DFT-r2SCAN gives Rb2Co3S4 in Ibam a computed E_gap of 0.96 eV.

DFT-r2SCAN gives Na2PdF4 in P2_1/c a computed E_gap of 1.75 eV.

DFT-r2SCAN gives Y3Mg2Sb3O14 in R-3m a computed E_gap of 3.87 eV.

DFT-r2SCAN predicts that Ba4Cu2Sc2O9 in Fmmm has a computed E_gap of 0.84 eV.

DFT-r2SCAN predicts that Ba3Bi2O8 in R-3m has a computed E_gap of 1.90 eV.

r2SCAN+rVV10 gives BiGa2Se4 in P4/nnc a computed E_gap of 2.33 eV.

DFT-r2SCAN predicts that Sr3Zr2Nb2O12 in R-3m has a computed E_gap of 2.68 eV.

DFT-r2SCAN gives Sr2CuZn2P3 in P63/mmc a computed E_gap of 0.36 eV.